First-principles data

With LDA, we obtain for the (100) face of GaAlWO6 (space group P-42_1m) (9.2 Å thick layer) (remark: doubtful: it includes the strain energy of another functional's geometry) a surface energy of 1.44 J/m2.
Calculations on ZrWC2 (space group P-6m2) with r²SCAN yield an elastic constant C33 of 642.1 GPa, an elastic constant C44 of 109.3 GPa, a Poisson's ratio (Hill average) of 0.279, a longitudinal speed of sound in a polycrystal of 6.854 km/s, a transverse speed of sound in a polycrystal of 3.797 km/s and an elastic Debye temperature of 559.6 K.
With GGA-PBE, we obtain for the (001) face of AgFeAs (space group P4/nmm) (12.2 Å thick layer) (remark: doubtful) a work function of 3.51 eV.
With GGA-PBEsol, we obtain for a neutral S vacancy in ZnS (space group P4_2/mnm) (32-atom host supercell) a mean outward shift of the defect site's first shell of neighbours of -0.240 Å and a largest shift of a host atom of 0.711 Å.
With GGA-PBEsol, we obtain for a neutral Zr vacancy in Hf2ZrC3 (space group P-3m1) (24-atom cell, from the pure elements) a formation energy of 9.65 eV.
With r²SCAN+D3(BJ), we obtain for Hf2S2TeSe (space group P-1) (remark: doubtful) a mean electron effective mass of 0.52 m_e.
With r²SCAN, we obtain for CdGa2GeN4 (space group I-4) ((001) biaxial strain, ε_∥ = +1.5%) a calculated widest gap near the Fermi level of 1.257 eV and a calculated gap between filled and empty levels of 1.257 eV.
With GGA-PBEsol, we obtain for the (010) face of AlIn5As6 (space group Cm) (6.4 Å thick layer) an electron affinity of 4.55 eV.
With GGA-PBE, we obtain for the (001) face of orthorhombic FeTe2 (5.8 Å thick layer) (remark: doubtful) a work function of 4.67 eV.
Calculations on the (0001) face of α-quartz GeO2 (5.7 Å thick layer) with HSE yield an ionization energy of 9.32 eV.
Calculations on Mn incorporated on the Li sublattice in LiOH (space group P4/nmm) (1/16 substitution) with r²SCAN+rVV10 yield a net spin moment of the cell of 4 μB and a largest spin moment on one atom of 3.983 μB.
Calculations on Sc2TaNbO8 (space group Immm) with LDA (remark: doubtful) yield a mean electron effective mass of 0.88 m_e.
With GGA-PBE, we obtain for InGaScAlO6 (space group Cm) a calculated band gap of 2.59 eV.
With GGA-PBEsol, we obtain for Y2Mn2AlSb (space group Amm2) (remark: without LO-TO splitting) a highest zone-center phonon frequency of 329 cm-1.
With r²SCAN, we obtain for the (11-20) face of LaYO3 (space group P-3m1) (3.8 Å thick layer) an ionization energy of 4.45 eV.
With rev-vdW-DF2, we obtain for the (100) face of HfO2 (space group P4_2/nmc) (7.1 Å thick layer) an ionization energy of 6.02 eV.
With GGA-PBEsol, we obtain for Al incorporated on the Ge sublattice in SnGeO4 (space group Cmmm) (1/4 substitution) a calculated widest gap near the Fermi level of 1.423 eV and a calculated gap between filled and empty levels of 0.000 eV.
With GGA-PBEsol, we obtain for ZrGa2 (space group Cmmm) a calculated band gap of 0.00 eV.
Calculations on the (11-20) surface of 2H-ScCuO2 (space group P63/mmc) (8.1 Å film) with GGA-PBE yield a mean distance to the nearest neighbour of 1.891 Å, a distance between the film's outermost nuclei of 6.368 Å and a shortest distance between two atoms of 1.827 Å.
Calculations on the (001) surface of Zn2C (space group P42/mnm) (6.6 Å film) with GGA-PBEsol yield a work function of 5.06 eV.
Calculations on a neutral Al-on-Ti antisite (site 3 of 3) in Ti4Nb3Al9 (space group P4/mmm) (32-atom host supercell) with GGA-PBEsol yield a density of states within about 0.4 eV of the Fermi level of 0.571 states/eV per atom.
Calculations on a neutral Si vacancy in Hf3Si2 (space group P4/mbm) (hafnium-rich, 30 atoms/cell) with PET-OMAD-S (machine-learned potential) yield a formation energy of 1.02 eV.
With revPBE, we obtain for Ca3MgF8 (space group Pm-3m) (remark: doubtful: the cell and its end members may not have kept one structure) an energy of mixing from CaF2 and MgF2 in the Fm-3m structure of 27.35 meV/atom.
With LDA, we obtain for an ultrathin sheet of AlBCO (space group P3m1) (2-layer stack) (remark: doubtful) an ionization energy of 4.04 eV.
With GGA-PBE, we obtain for a neutral Ge vacancy (4-fold site) in Ge4SnSiN8 (space group R3m) (28-atom cell, from the pure elements) a formation energy of 7.56 eV.
With r²SCAN, we obtain for a neutral Ge-on-Sn antisite (next to 3 Ge and 1 Sn) in SnGe3 (space group P1) (24-atom host supercell) a calculated gap between filled and empty levels of 0.000 eV.
Calculations on the (11-20) surface of δ′-NbN (space group P63/mmc) (7.5 Å film) with GGA-PBE yield a density of states within about 0.2 eV of the Fermi level of 0.524 states/eV per atom.
With MACE-MPA-0 (machine-learned potential), we obtain for the (001) face of Mg3Zn2O5 (space group Immm) (15.0 Å thick layer) a surface energy of 1.90 J/m2.
With GGA-PBE, we obtain for a (100) slab of LaScTe (film thickness ~9 Å, plane indexed on the ordered lattice, W replacing the outermost Sc atoms) a density of states within about 0.2 eV of the Fermi level of 0.718 states/eV per atom.
With MACE-MPA-0 (machine-learned potential), we obtain for a neutral Hf vacancy (site 2 of 2) in Hf2GeSiO8 (space group I-4m2) (48-atom supercell, elemental reference states) a formation energy of 18.06 eV.
Calculations on an ultrathin sheet of Sc2Te3 (space group R-3m) (3-layer stack) with vdW-DF-cx yield an electron affinity of 4.88 eV.
Calculations on In incorporated on the Si sublattice (site 2 of 2) in LaSi2NbO8 (space group I-4m2) (1/6 substitution) with GGA-PBEsol (remark: doubtful) yield a substitution energy of 6.86 eV.